First-principles data

PBEsol run on Ta(110) with 1/4 ML of substitutional Ti in the topmost layer (remark: the added element's arrangement is assumed) finished: d-band center of surface-layer Ta relative to the Fermi level = 1.14 eV, d-band center of surface-layer Ti relative to the Fermi level = 1.35 eV